DFT results

Formula	Symmetry	Method	Result
LiSrAuSnP	P4/nmm	r2SCAN meta-GGA	e-ph-limited resistivity at room temperature, minimised over current direction 15.98 uOhm cm; ρ_max/ρ_min over crystal directions 17.64; phonon contribution to the resistivity at 77 K (Ziman formula, r2SCAN meta-GGA) 4.78 uOhm cm; phonon-limited temperature coefficient of resistivity α (r2SCAN, 300 K) 0.35 % per K; r2SCAN Drude scattering time τ at room temperature 12.1 fs; plasma energy ħω_p (r2SCAN) 4.17 eV
SrPtP	P6̄m2	DFT (PBEsol)	e-ph-limited resistivity at room temperature, minimised over current direction 19.31 uOhm cm; ρ_max/ρ_min over crystal directions 12.88; ρph(77 K) from Ziman's resistivity formula 4.98 uOhm cm; phonon-limited temperature coefficient of resistivity α (300 K) 0.36 % per K; electron mean free time in the Drude model at room temperature 6.9 fs; Drude plasma frequency ωp from PBEsol 5.05 eV
LuCuZnAl	F4̄3m	DFT (PBEsol)	e-ph-limited resistivity at room temperature, minimised over current direction 9.86 uOhm cm; ρ_max/ρ_min over crystal directions 1.00; ρph(77 K) from Ziman's resistivity formula 1.82 uOhm cm; phonon-limited temperature coefficient of resistivity α (300 K) 0.35 % per K; electron mean free time in the Drude model at room temperature 13.0 fs; Drude plasma frequency ωp from PBEsol 6.17 eV
Li₂IrPd	R3̄m	DFT (PBEsol)	e-ph-limited resistivity at room temperature, minimised over current direction 4.96 uOhm cm; ρ_max/ρ_min over crystal directions 49.78; ρph(77 K) from Ziman's resistivity formula 1.28 uOhm cm; phonon-limited temperature coefficient of resistivity α (300 K) 0.358 % per K; electron mean free time in the Drude model at room temperature 16.1 fs; Drude plasma frequency ωp from PBEsol 6.43 eV
PdTe	R3m	r2SCAN meta-GGA	e-ph-limited resistivity at room temperature, minimised over current direction 17.09 uOhm cm; ρ_max/ρ_min over crystal directions 3.68; phonon contribution to the resistivity at 77 K (Ziman formula, r2SCAN meta-GGA) 6.61 uOhm cm; phonon-limited temperature coefficient of resistivity α (r2SCAN, 300 K) 0.347 % per K; r2SCAN Drude scattering time τ at room temperature 10.5 fs; plasma energy ħω_p (r2SCAN) 3.75 eV
Na2Au	I4/mcm	DFT (PBEsol)	e-ph-limited resistivity at room temperature, minimised over current direction 2.00 uOhm cm; ρ_max/ρ_min over crystal directions 5.14; ρph(77 K) from Ziman's resistivity formula 0.90 uOhm cm; phonon-limited temperature coefficient of resistivity α (300 K) 0.345 % per K; electron mean free time in the Drude model at room temperature 33.1 fs; Drude plasma frequency ωp from PBEsol 5.85 eV
Ti2NbGaB4	P3m1	DFT (PBEsol)	e-ph-limited resistivity at room temperature, minimised over current direction 21.55 uOhm cm; ρ_max/ρ_min over crystal directions 1.40; ρph(77 K) from Ziman's resistivity formula 1.95 uOhm cm; phonon-limited temperature coefficient of resistivity α (300 K) 0.45 % per K; electron mean free time in the Drude model at room temperature 25.5 fs; Drude plasma frequency ωp from PBEsol 2.84 eV
Li₃Pd₂	R3̄m	r2SCAN meta-GGA	e-ph-limited resistivity at room temperature, minimised over current direction 6.57 uOhm cm; ρ_max/ρ_min over crystal directions 1.74; phonon contribution to the resistivity at 77 K (Ziman formula, r2SCAN meta-GGA) 1.60 uOhm cm; phonon-limited temperature coefficient of resistivity α (r2SCAN, 300 K) 0.373 % per K; r2SCAN Drude scattering time τ at room temperature 22.7 fs; plasma energy ħω_p (r2SCAN) 4.84 eV
LaZn₂Ga₂	I4/mmm	DFT (PBEsol)	e-ph-limited resistivity at room temperature, minimised over current direction 12.94 uOhm cm; ρ_max/ρ_min over crystal directions 1.18; ρph(77 K) from Ziman's resistivity formula 2.52 uOhm cm; phonon-limited temperature coefficient of resistivity α (300 K) 0.352 % per K; electron mean free time in the Drude model at room temperature 13.9 fs; Drude plasma frequency ωp from PBEsol 5.08 eV
Pt₃TlAs	P4mm	r2SCAN meta-GGA	e-ph-limited resistivity at room temperature, minimised over current direction 16.36 uOhm cm
LiMgHfH₅	P3m1	DFT (PBEsol)	e-ph-limited resistivity at room temperature, minimised over current direction 13.30 uOhm cm; ρ_max/ρ_min over crystal directions 92.18; ρph(77 K) from Ziman's resistivity formula 2.71 uOhm cm; phonon-limited temperature coefficient of resistivity α (300 K) 0.44 % per K; electron mean free time in the Drude model at room temperature 18.6 fs; Drude plasma frequency ωp from PBEsol 3.64 eV
Li₆TlSb	R3̄m	DFT (PBEsol)	e-ph-limited resistivity at room temperature, minimised over current direction 25.24 uOhm cm; ρ_max/ρ_min over crystal directions 1.04; ρph(77 K) from Ziman's resistivity formula 4.54 uOhm cm; phonon-limited temperature coefficient of resistivity α (300 K) 0.37 % per K; electron mean free time in the Drude model at room temperature 8.6 fs; Drude plasma frequency ωp from PBEsol 4.73 eV
Nb₃Bi₂	I4/mmm	DFT (PBEsol)	e-ph-limited resistivity at room temperature, minimised over current direction 24.78 uOhm cm; ρ_max/ρ_min over crystal directions 8.33; ρph(77 K) from Ziman's resistivity formula 6.61 uOhm cm; phonon-limited temperature coefficient of resistivity α (300 K) 0.352 % per K; electron mean free time in the Drude model at room temperature 7.8 fs; Drude plasma frequency ωp from PBEsol 4.23 eV
LiAg₆In	Fm3̄m	DFT (PBEsol)	e-ph-limited resistivity at room temperature, minimised over current direction 4.86 uOhm cm; ρ_max/ρ_min over crystal directions 1.00; ρph(77 K) from Ziman's resistivity formula 0.94 uOhm cm; phonon-limited temperature coefficient of resistivity α (300 K) 0.35 % per K; electron mean free time in the Drude model at room temperature 18.9 fs; Drude plasma frequency ωp from PBEsol 7.31 eV
Th₂Hg	I4/mcm	DFT (PBEsol)	e-ph-limited resistivity at room temperature, minimised over current direction 27.79 uOhm cm; ρ_max/ρ_min over crystal directions 1.83; ρph(77 K) from Ziman's resistivity formula 9.07 uOhm cm; phonon-limited temperature coefficient of resistivity α (300 K) 0.34 % per K; electron mean free time in the Drude model at room temperature 7.7 fs; Drude plasma frequency ωp from PBEsol 3.99 eV
NiPtBe₂	Fm3̄m	DFT (PBEsol)	e-ph-limited resistivity at room temperature, minimised over current direction 5.85 uOhm cm; ρ_max/ρ_min over crystal directions 1.00; ρ(300 K) for 8 nm × 8 nm wire 21.6 uOhm cm